First-principles data

crystal; space group; system; theory; distance from iron to the furthest atom in its first coordination sphere [Å]; out-of-plane strain normal to (001) [%]
FeNiB2; Amm2, #38; biaxial ε∥ = +1.2%, (001) plane; DFT-PBE; 2.179; -0.862
InFeNP; Pmm2, #25; biaxial ε∥ = +3%, (001) plane; DFT-PBEsol; 1.875; -3.477